First-principles data

bare Ru(0001) surface, surface Ru atom (bonded to H and 9 Ru, and to C and Si of the adsorbate; 0.1 Å above the adsorbate-free surface's top heavy atom; one of 2 alike) beside reacted SiHMe3 (split into C3H9Si (on Ru) and H (on Ru)), at a coverage of 0.99/nm² by PBEsol ΔSCF on r²SCAN+rVV10 geometries (remark: its lab check passed, but had no case like this; other products may be lower) → BE(Ru 3d5/2) relative to the Fermi edge with single-line experimental calibration 279.77 eV, ΔBE(Ru 3d5/2) vs. the substrate peak -0.22 eV